Calculated properties

| Formula | Space group | System | Method | E$_{form}$ [eV/atom] |
|---|---|---|---|---|
| rhombohedral NdMo$_6$Te$_4$Se$_4$ | R3, rhombohedral | non-spin-polarized | r²SCAN+rVV10 | -0.64 |